First-principles data

With DFT-PBEsol, we obtain for La2Au3ZnGa4 [P-4m2] an electronic density of states near the Fermi level (within about 0.4 eV) of 0.464 states/eV per atom.

With r2SCAN+SOC, we obtain for the neutral point defect V_C (site 1 of 8) in C8 Mo1 Si3 Ta4 [P3m1, #156] (48-atom cell) an electronic density of states near the Fermi level (within about 0.4 eV) of 0.431 states/eV per atom.

Calculations on a neutral Zn-on-Pd antisite (site 3 of 5) in ScPd14Zn [P4/mmm] (32-atom cell) with DFT-r2SCAN yield an electronic density of states near the Fermi level (within about 0.4 eV) of 0.965 states/eV per atom.

With optPBE-vdW, we obtain for the point defect C_O (5-fold site) in güggenite (MgCu2O3) (16.7% C) an electronic density of states near the Fermi level (within about 0.4 eV) of 0.351 states/eV per atom.

With rev-vdW-DF2, we obtain for fcc gold an electronic density of states near the Fermi level (within about 0.4 eV) of 0.287 states/eV per atom.

Calculations on the point defect Zr_Sr (next to 7 Zn) in ordered SrMg0.25Zn0.75 [Pmm2, #25] (1 in 16) with optB88-vdW yield an electronic density of states near the Fermi level (within about 0.4 eV) of 0.898 states/eV per atom.

With r2SCAN+SOC, we obtain for kotulskite (palladium monotelluride) an electronic density of states near the Fermi level (within about 0.4 eV) of 0.507 states/eV per atom.

With DFT-HSE06, we obtain for the neutral point defect V_Al (site 3 of 3) in Al5 Sc6 Zn1 [Cmmm, #65] (36-atom cell) an electronic density of states near the Fermi level (within about 0.4 eV) of 0.412 states/eV per atom.

With DFT-PBEsol, we obtain for Ge3 Ta3 Ti2 [P6_3/mcm, #193] (remark: doubtful: a reported test of magnetic order or of stability may not show what is said of it) an electronic density of states near the Fermi level (within about 0.4 eV) of 0.792 states/eV per atom.

Calculations on Pt substituting for Ni (site 1 of 4) in Mn3Fe3Co2Ni4 [P4mm] (12.5% Pt) with DFT-r2SCAN yield an electronic density of states near the Fermi level (within about 0.4 eV) of 0.821 states/eV per atom, a spin polarization ratio near the Fermi energy of -16.63 %, a total spin magnetic moment of the cell of 46.53 μB and a highest spin moment of any atom of 3.416 μB.

With DFT-PBEsol, we obtain for the point defect Pd_Cu in Au5 Cu2 In1 Sn8 [P-1, #2] (1 in 4) an electronic density of states near the Fermi level (within about 0.4 eV) of 0.379 states/eV per atom.

Calculations on the neutral point defect O_i in ordered Hf2Se0.5S0.5 [P-6m2, #187] (24-atom cell) with DFT-r2SCAN yield an electronic density of states near the Fermi level (within about 0.4 eV) of 0.420 states/eV per atom.

With MS-PBEl, we obtain for the point defect Cu_Ni in Cu3Au-type Ni3Sn (1 in 24) an electronic density of states near the Fermi level (within about 0.4 eV) of 0.648 states/eV per atom.

Calculations on Sn substituting for Ge in Cu2GeS3 [Imm2] (1 in 5) with r2SCAN+SOC yield an electronic density of states near the Fermi level (within about 0.4 eV) of 0.105 states/eV per atom.

Calculations on Au7 Ga1 Sb2 Sn2 [I4/mmm, #139] with r2SCAN+SOC yield an electronic density of states near the Fermi level (within about 0.4 eV) of 0.419 states/eV per atom.

With DFT-r2SCAN, we obtain for Fe1 Pd3 Pt1 [Cm, #8] an electronic density of states near the Fermi level (within about 0.4 eV) of 0.883 states/eV per atom, a spin polarization ratio near the Fermi energy of -43.73 %, an isotropic shear modulus μ (Hill approximation) of 60.85 GPa, a VRH-averaged elastic modulus E of 165.6 GPa, a highest spin moment of any atom of 3.552 μB and a FePt4–FePd4 mixing energy (I4/m endmembers as reference) of -12.00 meV/atom.

With DFT-PBEsol, we obtain for Cu4 Mg1 Zr1 [F-43m, #216] an electronic density of states near the Fermi level (within about 0.4 eV) of 0.488 states/eV per atom.

With DFT-r2SCAN, we obtain for the neutral point defect Hf_Zn (site 3 of 4) in Hf1 Nb1 Zn8 Zr2 [Cm, #8] (36-atom cell) an electronic density of states near the Fermi level (within about 0.4 eV) of 0.810 states/eV per atom.

Calculations on HfZrNb2N4 [C2/m] with r2SCAN+D3(BJ)+SOC yield an electronic density of states near the Fermi level (within about 0.4 eV) of 0.258 states/eV per atom.

Calculations on a Bi-on-Al substitution (11-fold site) in Cu₂Al₃ [P3̄m1, No. 164] (1 in 18) with TASK yield an electronic density of states near the Fermi level (within about 0.4 eV) of 0.217 states/eV per atom.

With DFT (LDA), we obtain for the neutral point defect V_Se (site 1 of 5) in Hf1 Pd4 Se5 Te5 [P3m1, #156] (45-atom cell) an electronic density of states near the Fermi level (within about 0.4 eV) of 0.450 states/eV per atom.

With TPSS, we obtain for As8 Hf3 Y5 [R-3m, #166] an electronic density of states near the Fermi level (within about 0.4 eV) of 0.309 states/eV per atom.

With BEEF-vdW, we obtain for Mo2 Ni3 P3 W1 [Amm2, #38] an electronic density of states near the Fermi level (within about 0.4 eV) of 0.664 states/eV per atom and a WNiP–MoNiP mixing energy (P-62m endmembers as reference) of -2.589 meV/atom.

Calculations on the point defect Zn_Sn in Ir1 Ru1 Sn1 Ti1 [I-4m2, #119] (1 in 8) with DFT-r2SCAN yield an electronic density of states near the Fermi level (within about 0.4 eV) of 0.356 states/eV per atom.